Compound  Symmetry  Case  Functional  Remark  Electrical resistivity at T = 295 K for a square cross-section interconnect line with 5 nm width [μΩ-cm]  Electrical resistivity at T = 295 K for a square cross-section interconnect line with 10 nm width [μΩ-cm]  Electrical resistivity at T = 295 K for a square cross-section interconnect line with 20 nm width [μΩ-cm]
tetragonal Ti2Rh  I4/mmm, tetragonal  (111) top surface, current along [1-10], single crystal with fully diffuse surfaces  r²SCAN + a Boltzmann size-effect model  not checked against measurements; its bulk resistivity comes from a calculation that missed its lab check  25.8  17.1  12.5
Ti2InC MAX phase  -  (10-11) top surface, current in that plane and perpendicular to [-12-10], single crystal with fully diffuse surfaces  r²SCAN + a Boltzmann size-effect model  not checked against measurements; its bulk resistivity comes from a calculation that missed its lab check  162  104  73.4